Computed values

compound; space group; system; theory; remark; result
methyl-terminated amorphous SiO₂ with residual OH (2.8 Si-CH₃ and 1.4 OH per nm²), a model of SiOCH; -; reaction O-H* + HfCp2Cl2 → O-Hf(C5H5)Cl2* + CpH (HfCp2Cl2 = dichlorobis(cyclopentadienyl)hafnium), in-plane cell area 1.45 nm²; HSE06-D3(BJ)//r²SCAN+rVV10; "r2SCAN+rVV10 missed its lab check on barriers; a lower path may exist; one patch of a glass that a learned potential made; the slab may have a lower form"; "activation barrier (from the adsorbed state) 1.33 eV; transition-state energy (relative to the separated reactants) 0.29 eV"
hydroxylated α-Al2O3(0001), with 15.3 bridging OH per nm²; -; ordered monolayer of the aminosilane C8H21NSi (O-H* + R-SiMe2(NMe2) → O-SiMe2R* + HNMe2, R = butyl); r²SCAN+rVV10 on rev-vdW-DF2 geometries; this kind of calculation missed its lab check; packing density with the lowest energy per molecule (out of 2.04, 2.56 and 3.41) 2.56 molecules/nm²
clean W(110) surface; -; "reaction HfCpCl3 → Hf(C5H5)Cl2* + Cl* (HfCpCl3 = trichloro(cyclopentadienyl)hafnium) at a full inhibitor layer of acetylacetone (enol) (bound by Hacac → C5H7O2* + ½ H2; 2.7 per nm²), surface cell area 1.48 nm², p = 10 Pa"; transition-state theory on optB88-vdW//r²SCAN+rVV10; "not checked against measurements; from a constrained structure, not a true saddle; with estimated vibrations"; log10 of the rate constant of the reaction from the adsorbed state in s⁻¹ (250 °C) -5.2
Sr₂Au₆Ga₃; R-3c; r2SCAN-relaxed structure; PBEsol + Boltzmann transport with a constant relaxation time; the same calculation in r2SCAN missed its lab check on Hall coefficients for a constant mean free path; "ordinary weak-field Hall coefficient at 295 K (negative if electron-like) (field along a) -10.3 ×10⁻¹⁰ m³/C; ordinary weak-field Hall coefficient at 295 K (negative if electron-like) (field along c) -3.68 ×10⁻¹⁰ m³/C; ordinary weak-field Hall coefficient at 295 K (negative if electron-like) (averaged over directions) -8.11 ×10⁻¹⁰ m³/C"